First-principles data

1. monoclinic CeLa2K3O6 [C2/m]: r²SCAN+U electron band mass 0.86 m₀